Simulation summary

crystal, space group, functional, volume [Å³ per atom]
Ba2Sn2O5S, "Pmmm, #47", MACE-MPA-0 (machine-learned potential), 17